First-principles data

CaIrSn$_2$ intermetallic [Cmcm, orthorhombic], element: Sn by r2SCAN, calibrated => isomer shift δ(¹¹⁹Sn) 1.75 mm/s
cesium tin bromide (CsSn$_2$Br$_5$) [I4/mcm, tetragonal] by r2SCAN+rVV10, calibrated => isomer shift δ(¹¹⁹Sn) 3.94 mm/s
calcium europium tin chloride (CaEuSnCl$_6$) [P-6, hexagonal] by r2SCAN+rVV10, calibrated => isomer shift δ(¹¹⁹Sn) 4.43 mm/s
Sn(SO$_4$)Cl$_2$ [P4/n, tetragonal] by r2SCAN+rVV10, calibrated => isomer shift δ(¹¹⁹Sn) 0.42 mm/s
copper magnesium tin selenide (Cu$_2$MgSnSe$_4$) [I-42m, tetragonal], element: Sn by r2SCAN+rVV10, calibrated => isomer shift δ(¹¹⁹Sn) 1.85 mm/s